Calculated properties

We ran DFT (PBEsol) on tetragonal BST50 (BaSrTi₂O₆) (space group #99) (-2% biaxial strain in the (110) plane) and found that its atomic volume is 11.9 Å^3/atom.
When trigonal SSiSr₃ (space group #156) (at 1 GPa) is calculated with DFT (PBEsol), the atomic volume is 31.1 Å^3/atom.
When cubic perovskite BaMoO₃ (space group #221) is calculated with DFT (PBE), the atomic volume is 13.5 Å^3/atom.
We ran PET-OMAD-S (machine-learned potential) on trigonal Ga₂InP₃ (space group #156) (+0.5% biaxial strain in the (0001) plane) and found that its atomic volume is 22.0 Å^3/atom.